DFT results

Calculations on gaseous WOI2 (name: diiodooxotungsten) with B2GP-PLYP-D3(BJ)//ωB97X-D3(BJ) (remark: the singlet is spin-contaminated, so the true gap may differ much) yield a S–T gap E_singlet − E_triplet (without ZPVE) of 0.16 eV.
Calculations on gaseous MoF2(NH2)⁻ (triplet, anion of: amidodifluoromolybdenum) with r2SCAN-D4//ωB97X-D3(BJ) (remark: the singlet is spin-contaminated, so the true gap is probably about twice this; a ground state's spin is unsure) yield a S–T gap E_singlet − E_triplet (without ZPVE) of 0.30 eV.
With PBE0-D3(BJ)//ωB97X-D3(BJ), we obtain for gaseous Ir(O2CH) (name: (formato)iridium) (remark: the singlet is spin-contaminated, so the true gap may differ much; a ground state's spin is unsure) a S–T gap E_singlet − E_triplet (without ZPVE) of 0.10 eV.
With r2SCAN-D4//ωB97X-D3(BJ), we obtain for gaseous GeF⁻ (triplet, anion of: fluorogermylidyne radical) (remark: the singlet is spin-contaminated, so the true gap is probably about twice this) a S–T gap E_singlet − E_triplet (without ZPVE) of 0.20 eV.
Calculations on gaseous Mo(MeCp)(CO)⁻ (triplet, anion of: carbonyl(methylcyclopentadienyl)molybdenum) with PBE0-D3(BJ)//ωB97X-D3(BJ) (remark: the singlet is spin-contaminated, so the true gap may differ much; a ground state's spin is unsure) yield a S–T gap E_singlet − E_triplet (without ZPVE) of 0.04 eV.
Calculations on gaseous NbO(OMe) (name: methoxooxoniobium) with r2SCAN-D4//ωB97X-D3(BJ) (remark: the singlet is spin-contaminated, so the true gap is probably about twice this) yield a S–T gap E_singlet − E_triplet (without ZPVE) of 0.16 eV.
With ωB97M-V//ωB97X-D3(BJ), we obtain for gaseous V(OMe)4⁻ (triplet, anion of: tetramethoxovanadium) (remark: the singlet is spin-contaminated, so the true gap is probably about twice this) a S–T gap E_singlet − E_triplet (without ZPVE) of 0.52 eV.
With B2GP-PLYP-D3(BJ)//ωB97X-D3(BJ), we obtain for gaseous Mo(O2CH)3⁺ (triplet, cation of: tris(formato)molybdenum) (remark: the singlet is spin-contaminated, so the true gap is probably about twice this) a S–T gap E_singlet − E_triplet (without ZPVE) of 0.41 eV.